crystal; symmetry; case; functional; calculated band gap [eV]; experimental value
Bi3GaO6; R3; -; PBE; 2.24; -
Ca3SiSe; P3m1; -; vdW-DF-cx; 0.82; -
AGS (AgGaS2); I-42d; in the unit cell of AgGaSe2; HSE06@PBE; 1.69; unstrained AgGaS2 (chalcopyrite, I-42d): band gap = 2.6 eV (direct, approximate)
InAl3O6; Cm; -; r²SCAN; 3.94; -